- alpha-anhydrous cadmium sulfate in #31: r2SCAN (remark: doubtful: it includes the strain energy of another functional's geometry) energy of formation -1.6 eV per atom [measured: formation enthalpy = -933.4 kJ/mol (single crystal, 298 K)]
- AlNb$_2$V$_3$ in P4/mmm: AM05 volume 15 Å³ per atom